| crystal | symmetry | system | theory | remark | result |
|---|---|---|---|---|---|
| rutile germanium oxide | - | As-F pair (As_Ge–F_O), charge +1, spin 1/2, about Cs symmetry, nucleus: O with 3 Ge at 1.87 to 1.91 Å, 4.33 Å from the atom with the most spin, mean of 2 alike | r2SCAN on HSE06 geometries | this charge is never the stable one | electric quadrupole interaction constant eQV_zz/h of O-17 7.91 MHz; Voronoi atomic spin population ρ 0.011 electrons |
| amorphous InGaZnO4 | - | one N2 molecule, at one cell's bottleneck, in a ring of 4 Ga, 1 In, 1 Zn and 6 O atoms, centred 1.24 Å from the nearest atom of the undisturbed glass, closest contact N to O 2.04 Å | rev-vdW-DF2 on r2SCAN+rVV10 geometries | not checked against measurements; a learned potential made the glass; bonds of the glass change; a lower path may be missing | overall permeation barrier along the optimal minimum-energy path (MEP) through the glass, referenced to the isolated gas species 4.34 eV; bottleneck energy of the easiest diffusion path through the glass, relative to the most stable site 2.56 eV |
| α-AlF3 (11-20) | - | ligand transfer F* + AlCl(CH3)2 → Cl* + AlF(CH3)2, which hands Cl to a top Al atom (originally bonded to 5 F), simulation cell with a 1.39 nm² cross-section parallel to the surface | r2SCAN+rVV10 | not checked against measurements | energy of the most stable bound state found, relative to the separated reactants -2.51 eV; energy of the separated products relative to the most strongly bound state found 2.56 eV |
| amorphous Si3N4 (NH2: 4.3 nm⁻², NH: 4.3 nm⁻²) | - | surface N atom (bonded to H and Si, and to C of the adsorbate; donating an H bond to N; 0.6 Å below the adsorbate-free surface's top heavy atom) beside reacted 2,2,6,6-tetramethyl-3,5-heptanedione (enol) (inserted into a surface Si-N bond), adsorbed at a surface density of 0.43 × 10¹⁴ per cm² | r2SCAN ΔSCF on r2SCAN+rVV10 geometries | its lab check passed, but had no case like this; one small patch, and a learned potential made the glass; the surface is metastable, as it has a lower form; other products may be lower | N 1s core-level binding energy (CLBE, from the surface's pre-adsorption vacuum level, aligned to one measured peak) 401.59 eV; E_B(N 1s) − E_B(substrate N 1s) 0.57 eV; initial-state N 1s chemical shift referenced to the substrate signal 0.27 eV; final-state contribution to the N 1s core-level shift relative to the substrate peak 0.30 eV |
| TiSi2 | Cmcm | Hf on Ti's site | r2SCAN | - | partial charge on hafnium from Bader analysis 1.35 e; magnetic moment on the Hf atom 0 μB; V_rel 6.1 Å³; closest Hf-Si contact 2.63 angstrom; closest Hf-Ti contact 3.31 angstrom |
| CoSi (cobalt monosilicide) | P213, cubic | B20 structure, tensile strain along [100] with all other stress components zero | RPBE | - | true stress at 1% tensile strain 2.56 GPa; true stress at 2.5% tensile strain 5.95 GPa; true stress at 5% tensile strain 10.3 GPa; true stress at 7.5% tensile strain 13.5 GPa; true stress at 10% tensile strain 15.7 GPa; true stress at 12.5% tensile strain 17.2 GPa |
| W(C6H6)2/HCHO thermal ALD process for W on W(110) | - | doses: 10 Pa for 2 s then 100 Pa for 10 s, with 5 s purges | a mean-field microkinetic model on optB88-vdW//rev-vdW-DF2 (worse than guessing on published processes) | this model missed its lab check; the model has no sink for the precursor's carbon, so any that stays limits growth; saturation is unsure, as dense layers rebuild the surface; no growth of W, with solid C favoured; that may be false, as this functional puts deposition too far uphill | net W growth per cycle at 100 °C 0.00 atoms/nm²; net W growth per cycle at 200 °C 0.00 atoms/nm²; net W growth per cycle at 300 °C 0.00 atoms/nm²; net W growth per cycle at 400 °C 0.00 atoms/nm² |
| one additional O atom incorporated in an amorphous Ta50N32O18 matrix | - | single-cell value without ZPE, topmost saddle of the optimal percolation path, neighbors Ta (1.94 Å), Ta (2.01 Å), Ta (2.10 Å) | RPBE on rescaled r2SCAN geometries | not checked against measurements; a most stable site has a host atom moved to another place, and a lower one may have been missed; exchange with the host's own atoms wasn't searched, and may be easier; for H in metallic glasses such barriers are mostly above the measured ones; a learned potential made the glass | diffusion energy barrier 2.44 eV |
| heterobilayer of HfSSe over HfSe2, stacked AbC CaB, with atomic planes S, Hf, Se from the bottom up in the upper layer | - | stacking notation starts at the bottom, capitals mark anions, common in-plane lattice imposed on the layers | HSE06-D3(BJ) on r2SCAN+rVV10 geometries | not checked against measurements; sensitive to the layer spacing, which this method didn't relax | relative stacking energy (AbC AbC taken as zero) 124.77 meV per unit cell |
| a Si dangling bond (backed by three Si) near the interface of Al2O3 on Si(001) | - | 0.5 Å into the Si from interface 2, the lower (001) face of Si against Al2O3, total charge 0, reaction: among the atoms of Si• + HCl, a step that breaks O-H | HISS | one path at one site in one model; an end point may not be fully relaxed; the path dips below its end; not checked against measurements | energy change from the isolated neutral dangling bond and gaseous HCl to the final state 0.46 eV |
| ZrO2(001) (monoclinic, clean surface) | - | surface Zr atom (bonded to 4 O, and to O of the adsorbate; 0.8 Å below the adsorbate-free surface's top heavy atom) beside reacted EtOH (split into C2H5O (on Zr) and H (on O)), adsorbed at a surface density of 0.93 × 10¹⁴ per cm² | HSE06 ΔSCF on r2SCAN+rVV10 geometries | its lab check passed, but had no case like this; the surface is metastable, as it has a lower form; other products may be lower; less sure for a transition metal in a compound | E_B(Zr 3d5/2) − E_B(substrate Zr 3d5/2) -0.35 eV |
| a Ga dangling bond (backed by three N) with added H near the interface of SiO2 on the polar faces of Al0.25Ga0.75N | - | 0.6 Å into the Al0.25Ga0.75N from interface 1, the metal face, (0001), of Al0.25Ga0.75N against SiO2 | HISS | one site in one model; a lower structure may be missing; not checked against measurements | defect passivation energy with a reservoir of H2 molecules and a mid-gap Fermi level in Al0.25Ga0.75N (negative for an exothermic reaction) 0.08 eV |
| OH/H-terminated Si(100)-(2×1) (one of each per dimer, all OH on the same side of the dimer row) | - | surface O atom (bonded to Si, and to Ga of the adsorbate; level with the adsorbate-free surface's top heavy atom) beside the adsorbed product of the step O-H* + GaMe3 → O-GaMe2* + CH4, adsorbed at a surface density of 0.85 × 10¹⁴ per cm² | PBEsol ΔSCF on r2SCAN+rVV10 geometries | its lab check passed, but had no case like this; the surface is metastable, as it has a lower form; the product may have lower forms | O 1s core-level binding energy (CLBE, from the surface's pre-adsorption vacuum level, aligned to one measured peak) 534.71 eV |
| Zn4SeS3 | P-43m, cubic | C replacing Se, alloy with ordered site occupancies | r2SCAN | - | carbon Bader net charge at a total defect charge of +4 -0.55 e; carbon Bader net charge at a total defect charge of +3 -0.53 e; carbon Bader net charge at a total defect charge of +2 -0.79 e; carbon Bader net charge at a total defect charge of 0 -1.02 e; carbon Bader net charge at a total defect charge of -1 -1.22 e; carbon Bader net charge at a total defect charge of -2 -1.39 e |
| (101)-oriented alpha-cristobalite SiO2 with 4.9 Q3 Si-OH surface sites per nm² | - | band of the Si-O stretch of O bonded to Mo and Si (mixed with the Mo-O stretch of O bonded to Mo and Si; one mode per cell) at the reacting site after the step O-Mo(NMe2)3* → O-MoH(NMe2)2* + MeN=CH2 (earlier: Mo(NMe2)4 binds at O-H and loses NMe2 as HNMe2), cell covering 1.6 square nanometres | r2SCAN+rVV10 | the product may have lower forms | mean bond length ⟨r⟩ of the stretching bonds 1.610 angstrom; Cartesian harmonic force constant k coupling the two atoms along their bond 24.6 eV/Å²; relative weight of the specified vibration in the band 68 % |
| an O vacancy near the interface of amorphous SiO2 on monolayer MoS2 | - | 5.1 Å into the amorphous SiO2 from interface 1, at a site bonded to 2 Si | TASK | one site in one model; not converged with the cell's size; the same calculation in HSE06 missed its lab check | U_eff = E(q+1) + E(q−1) − 2E(q) at q = +1 -1.50 eV |